First-principles data

At the transition-state theory on ωB97M-V//r2SCAN+rVV10 level, the reaction Co(C5H5)* + H2 → CoH* + CpH on amorphous Si3N4 with 4.3 NH2 and 4.3 NH per nm², carrying the product of N-H* + CoCp2 → N-Co(C5H5)* + CpH (1.16 nm² cell, gas at 10 Pa) (remark: not checked against measurements; a bond of the adsorbed molecule is much longer than in the gas; includes a rearrangement of the surface; its edge-sharing tetrahedra may be unusually reactive; one patch of a glass that a learned potential made; the precursor's own reaction is doubtful; the reference surface relaxed to a lower form; the slab has a lower form) shows a log10 of the net rate per site in s⁻¹, ignoring competing reactions (150 °C) of -10.0, a log10 of the net rate per site in s⁻¹, ignoring competing reactions (250 °C) of -6.7, a log10 of the net rate per site in s⁻¹, ignoring competing reactions (350 °C) of -4.5 and a log10 of the net rate per site in s⁻¹, ignoring competing reactions (450 °C) of -3.1.
According to transition-state theory on r2SCAN+rVV10, the reaction O-[C4H12NSi]* + HfCl4 → O-HfCl3* + [C4H12NSi]Cl at a full inhibitor layer of bis(dimethylamino)dimethylsilane (bound by SiMe2(NMe2)2 + H* → SiC4H12N* + C2H7N; 2.1 per nm²) on a-SiO<sub>2</sub> with a surface OH coverage of 4.1 per nm² (1.45 nm² cell, gas at 10 Pa) (remark: not checked against measurements; from a constrained structure, not a true saddle; one patch of a glass that a learned potential made; other bonds change too; the slab has a lower form; with estimated vibrations) has a log10 of the net rate per site in s⁻¹, ignoring competing reactions (350 °C) of -2.5.
According to transition-state theory on rev-vdW-DF2//r2SCAN+rVV10, the reaction Ru(acac)3 → C15H20O6Ru* + H* (by C-H scission; Ru(acac)3 = tris(acetylacetonato)ruthenium) at a full inhibitor layer of bis(dimethylamino)dimethylsilane (bound by SiMe2(NMe2)2 → SiC6H17N2* + ½ H2; 1.9 per nm²), less one molecule per cell, on clean Ru(0001) surface (1.57 nm² cell, gas at 10 Pa) (remark: not checked against measurements; from a constrained structure, not a true saddle; the top may be a constrained point on the way into the layer; with estimated vibrations) has a log10 of the net rate per site in s⁻¹, ignoring competing reactions (150 °C) of -2.7, a log10 of the net rate per site in s⁻¹, ignoring competing reactions (250 °C) of -2.9 and a log10 of the net rate per site in s⁻¹, ignoring competing reactions (350 °C) of -3.0.
At the transition-state theory on rev-vdW-DF2//r2SCAN+rVV10 level, the reaction RuCpEt(CO)2 → Ru(C5H5)(CO)2* + Et* (RuCpEt(CO)2 = dicarbonyl(cyclopentadienyl)(ethyl)ruthenium) at a full inhibitor layer of acetylacetone (enol) (bound by Hacac → C5H7O2* + ½ H2; 3.4 per nm²), less one molecule per cell, on TiN (100), bare (1.78 nm² cell, gas at 10 Pa) (remark: not checked against measurements; its electronic state is in doubt; the product can fall back, so it assumes a further step that takes 1 s; with estimated vibrations) shows a log10 of the net rate per site in s⁻¹, ignoring competing reactions (150 °C) of -11.7, a log10 of the net rate per site in s⁻¹, ignoring competing reactions (250 °C) of -10.4 and a log10 of the net rate per site in s⁻¹, ignoring competing reactions (350 °C) of -11.0.
At the transition-state theory on r2SCAN+rVV10 level, the reaction SiH3(NSi2H6) → SiH3* + NSi2H6* at a full inhibitor layer of butanethiol (bound by BuSH → C4H9S* + ½ H2; 6.1 per nm²), less one molecule per cell, on clean Cu(111) surface (1.48 nm² cell, gas at 10 Pa) (remark: not checked against measurements; from a constrained structure, not a true saddle; includes a rearrangement of the surface; other bonds change too; the inhibitors move aside, over an unknown barrier; the product can fall back, so it assumes a further step that takes 1 s; with estimated vibrations) shows a log10 of the net rate per site in s⁻¹, ignoring competing reactions (150 °C) of -26.0, a log10 of the net rate per site in s⁻¹, ignoring competing reactions (250 °C) of -23.9 and a log10 of the net rate per site in s⁻¹, ignoring competing reactions (350 °C) of -22.5.
At the transition-state theory on ωB97M-V//r2SCAN+rVV10 level, the reaction O-H* + Ru(cymene)(chd) → O-Ru(cymene)(chd·H)* (Ru(cymene)(chd) = (1,3-cyclohexadiene)(p-cymene)ruthenium) on hydroxylated monoclinic ZrO<sub>2</sub>(-111) facet bearing 4.5 bridging OH groups per square nanometer (1.33 nm² cell, gas at 10 Pa) (remark: r2SCAN+rVV10 missed its lab check on sticking probabilities; a lower path may exist; the product can fall back, so it assumes a further step that takes 1 s; the saddle may be that of another motion; with estimated vibrations) shows a log10 of the net rate per site in s⁻¹, ignoring competing reactions (150 °C) of -13.5, a log10 of the net rate per site in s⁻¹, ignoring competing reactions (250 °C) of -13.5, a log10 of the net rate per site in s⁻¹, ignoring competing reactions (350 °C) of -13.8 and a log10 of the net rate per site in s⁻¹, ignoring competing reactions (450 °C) of -14.0.
According to transition-state theory on r2SCAN+rVV10, the reaction C4H10O3P* + H2O → BuPO3H2 + OH* at a full inhibitor layer of butylphosphonic acid (bound by BuPO3H2 + OH* → PC4H10O3* + H2O; 1.4 per nm²) on amorphous WO<sub>3</sub> with 4.1 OH/nm² (model of the native oxide on W) (1.46 nm² cell, gas at 10 Pa) (remark: this method missed its lab check on layers' densities and losses; an approximate top, which may be no true saddle; an unconfirmed saddle; one patch of a glass that a learned potential made; with estimated vibrations) has a log10 of the net rate per site in s⁻¹, ignoring competing reactions (150 °C) of -13.4, a log10 of the net rate per site in s⁻¹, ignoring competing reactions (250 °C) of -10.2, a log10 of the net rate per site in s⁻¹, ignoring competing reactions (350 °C) of -8.0 and a log10 of the net rate per site in s⁻¹, ignoring competing reactions (450 °C) of -6.4.
According to transition-state theory on rev-vdW-DF2//r2SCAN+rVV10, the reaction Hf(NMe2)4 → C8H23HfN4* + H* (by C-H scission; Hf(NMe2)4 = tetrakis(dimethylamido)hafnium) at a full inhibitor layer of butanethiol (bound by BuSH → C4H9S* + ½ H2; 6.1 per nm²) on clean W(110) surface (1.48 nm² cell, gas at 10 Pa) (remark: not checked against measurements; from a constrained structure, not a true saddle; the final products' energy is unknown; with estimated vibrations) has a log10 of the net rate per site in s⁻¹, ignoring competing reactions (150 °C) of -89.0, a log10 of the net rate per site in s⁻¹, ignoring competing reactions (250 °C) of -73.3 and a log10 of the net rate per site in s⁻¹, ignoring competing reactions (350 °C) of -62.6.
At the transition-state theory on rev-vdW-DF2//r2SCAN+rVV10 level, the reaction [C2H4S2]H* + Hf(NMe2)4 → [C2H4S2]Hf(NMe2)3* + HNMe2 (Hf(NMe2)4 = tetrakis(dimethylamido)hafnium) at a full inhibitor layer of 1,2-ethanedithiol (bound by ethanedithiol + OH* → C2H5S2* + H2O; 3.3 per nm²), less one molecule per cell, on a-HfO<sub>2</sub> with a surface OH coverage of 6.7 per nm² (1.19 nm² cell, gas at 10 Pa) (remark: not checked against measurements; one patch of a glass that a learned potential made; with estimated vibrations) shows a log10 of the net rate per site in s⁻¹, ignoring competing reactions (150 °C) of -2.0, a log10 of the net rate per site in s⁻¹, ignoring competing reactions (250 °C) of -3.1 and a log10 of the net rate per site in s⁻¹, ignoring competing reactions (350 °C) of -3.8.
According to transition-state theory on r2SCAN+rVV10, the reaction Hf(NMe2)4 → C8H23HfN4* + H* (by C-H scission; Hf(NMe2)4 = tetrakis(dimethylamido)hafnium) at a full inhibitor layer of aniline (bound by aniline → C6H6N* + ½ H2; 3.0 per nm²), less one molecule per cell, on clean Rh(111) surface (0.99 nm² cell, gas at 10 Pa) (remark: not checked against measurements; assumes that the H is carried off; r2SCAN+rVV10's magnetism here may be an artefact; with estimated vibrations) has a log10 of the net rate per site in s⁻¹, ignoring competing reactions (150 °C) of 4.1, a log10 of the net rate per site in s⁻¹, ignoring competing reactions (250 °C) of 4.1 and a log10 of the net rate per site in s⁻¹, ignoring competing reactions (350 °C) of 3.2.
At the transition-state theory on rev-vdW-DF2//r2SCAN+rVV10 level, the reaction Ru(tmm)(CO)3 → Ru(tmm)(CO)2* + CO (Ru(tmm)(CO)3 = tricarbonyl(trimethylenemethane)ruthenium) at a full inhibitor layer of pyridine (bound by pyridine → C5H4N* + H*; 2.0 per nm²) on amorphous MoO<sub>3</sub> with 4.1 × 10¹⁴ OH/cm² (model of Mo native oxide) (1.46 nm² cell, gas at 10 Pa) (remark: not checked against measurements; a structure isn't fully relaxed; its electronic state is in doubt; one patch of a glass that a learned potential made; with estimated vibrations) shows a log10 of the net rate per site in s⁻¹, ignoring competing reactions (150 °C) of -11.5, a log10 of the net rate per site in s⁻¹, ignoring competing reactions (250 °C) of -9.2 and a log10 of the net rate per site in s⁻¹, ignoring competing reactions (350 °C) of -7.7.